Calculated properties

When monoclinic GdBa₂Cl₇(010) (space group P2₁/c, #14) (Ba-terminated, with Cl and Cl beneath, from the bulk band edges) is calculated with HSE06 hybrid DFT, the electron affinity (EA) is 1.12 eV. When Ge incorporated on the Zr sublattice complexed with an interstitial F atom in monoclinic zirconium dioxide (space group P2₁/c, #14) is calculated with HSE06 hybrid DFT (remark: Ge_Zr–F_i(+2) can rearrange into a lower defect; Ge_Zr–F_i can rearrange into a lower defect; the host may rearrange around Ge_Zr–F_i(+2); shallow levels aren't counted), the most positive stable charge state is 2 e.